Computed values

formula & symmetry & system & functional & result \\
\hline
F$_6$GeZn (01$\bar{1}$2) & R$\bar{3}$ & top layer F, then 2 F, from the bulk band edges & r2SCAN meta-GGA & ionization energy 10.70 eV \\
ordered In$_{0.25}$Ga$_{0.75}$N (010) & Cm & top layer InGa$_3$N$_4$, then InGa$_3$N$_4$, from the bulk band edges & r2SCAN meta-GGA & ionization energy 5.57 eV \\
AgGe$_3$Sr$_2$ & Fmmm & neutral missing silver atom ($\mathrm{v_{Ag}}$), Ag-rich & r2SCAN meta-GGA & unrelaxed formation energy 0.61 eV; change of net moment 0.0 μB \\
bixbyite O$_3$Sc$_2$ & - & defect pair of a hydrogen interstitial and a nitrogen dopant on an oxygen site ($\mathrm{H_{i}}$–$\mathrm{N_{O}}$) & HSE06 hybrid DFT & metastable transition level above valence band (+1/0) 0.98 eV; metastable transition level below conduction band (+1/0) 4.71 eV; metastable transition level above valence band (-1/-2) 3.50 eV; metastable transition level below conduction band (-1/-2) 2.20 eV \\